First-principles data

Within r²SCAN, Fe<sub>3</sub>Co<sub>3</sub>Pd<sub>2</sub>PtNi<sub>3</sub> [Pm] (remark: doubtful: it includes the strain energy of another functional's geometry) is found to have an E<sub>mix</sub> (ref. FeCoPtNi and FeCoPdNi, both Pm) of 19.73 meV per atom.